Simulation summary

Formula & Functional & Remark & Result \\
\hline
the gas-phase reaction PH2(OEt) → PH + EtOH & ωB97M-V//PBE0-D3(BJ) in PySCF & not checked against measurements; the products need a change of spin & enthalpy of activation at 298 K (one step) 267.4 kJ mol⁻¹ \\
gas-phase reaction SiEt4 → SiHEt3 + C2H4 & r2SCAN-D4//PBE0-D3(BJ) & not checked against measurements & enthalpy of activation at 298 K (one step) 344.4 kJ mol⁻¹ \\
the gas-phase reaction HfCp2Cl2 + HF → HfCpFCl2 + CpH & ωB97M-V//PBE0-D3(BJ) & not checked against measurements; the barrier from the reactants' complex may be much higher & one-step barrier height in enthalpy at 298 K with respect to the free reactants 86.4 kJ mol⁻¹; activation Gibbs energy ΔG‡ at 298 K and 1 bar for a single step, with separated reactants as the zero of energy 130 kJ mol⁻¹; activation Gibbs energy ΔG‡ at 500 K and 1 bar for a single step, with separated reactants as the zero of energy 161 kJ mol⁻¹; activation Gibbs energy ΔG‡ at 700 K and 1 bar for a single step, with separated reactants as the zero of energy 192 kJ mol⁻¹ \\
gas-phase reaction Nb(OMe)5 + H2O → Nb(OH)(OMe)4 + MeOH & ωB97M-V//PBE0-D3(BJ) & not checked against measurements; the saddle lies below the separated products; the reactants first form a complex; the barrier from the reactants' complex may be much higher & one-step barrier height in enthalpy at 298 K with respect to the free reactants -18.4 kJ mol⁻¹; activation Gibbs energy ΔG‡ at 298 K and 1 bar for a single step, with separated reactants as the zero of energy 31 kJ mol⁻¹; activation Gibbs energy ΔG‡ at 500 K and 1 bar for a single step, with separated reactants as the zero of energy 65 kJ mol⁻¹; activation Gibbs energy ΔG‡ at 700 K and 1 bar for a single step, with separated reactants as the zero of energy 99 kJ mol⁻¹ \\